Crystal	Symmetry	System	Functional	Remark	Formation energy [eV]
Cs1 Cu2 Sc3 Te6	C2/m	neutral vacant tellurium site (next to 4 Sc), 36-atom cell, from the pure elements	MACE-MPA-0 (machine-learned potential)	-	2.61
Cd5 S2 Se3	Cm	neutral vacant selenium site (site 1 of 3), 30-atom cell, from the pure elements	GGA-PBEsol	-	2.61
C2 S1 V4 Zn1	P6̄m2	neutral carbon-on-sulfur antisite defect, 32-atom cell, from the pure elements	MACE-MPA-0 (machine-learned potential)	-	1.54
Hg2SSe	P3m1	neutral Hg vacancy (next to 1 S and 3 Se), 36-atom cell, from the pure elements	PET-OMat-S (machine-learned potential)	-	1.74
O1 Sn2 Sr6	P2₁/c	neutral vacant tin site, 36-atom cell, from the pure elements	r²SCAN	doubtful	3.82
Sc2Rh3Ga	P-3m1	neutral Sc vacancy (site 1 of 3), 36-atom cell, from the pure elements	r²SCAN	-	3.73
Ga5 Hf1 Mg2	P1̄	neutral gallium self-interstitial, 32-atom cell, from the pure elements	HSE	doubtful: it includes the strain energy of another functional's geometry	1.40
W3MoSe3Te5	Cm	neutral Te vacancy (site 2 of 5), 24-atom cell, from the pure elements	optB88-vdW	doubtful: it includes the strain energy of another functional's geometry	2.15